First-principles data

compound, symmetry, case, method, ΔE_sub [eV]
ZnAgCaSi2, #119, "point defect Mg_Ag, 1 out of 5", HSE06, 0.0
Fr2AlSb2, C2/c, "Cd substituting for Al, 1 in 6", PET-MAD-S 1.6 (machine-learned potential), 1.1